Calculated properties

Calculations on the point defect Cl_Te in FrKAg2Te2 (P-3m1, trigonal) (1 in 8) with r²SCAN yield a substitution energy of 0.50 eV.